DFT results

Formula, Case, Functional, Remark, "Vertical optical ionization energy, electron to the conduction band, initial charge state 0 [eV]"
monoclinic HfO2, "Co in an interstitial position, N↑ − N↓ equivalent to 2 μB at q = +1 and 1 μB at q = 0, higher-lying local minimum at q = 0", HISS, such values missed their lab check, 2.07